Simulation summary

r2SCAN+rVV10 run on PbFCl-type CaHCl [P4/nmm] finished: density = 2.59 g/cm³, energy above competing phases = -41 meV/atom, cohesive energy = 3.76 eV/atom; vs measured: density 2.45 g/cm³ (PbClF type, 298 K)